First-principles data

Formula; Symmetry; Theory; Theoretical widest gap near the Fermi level [eV]; Theoretical gap between filled and empty levels [eV]
NiCr₂TiO₆; R3; GW (G₀W₀@HSE06); 4.242; 4.242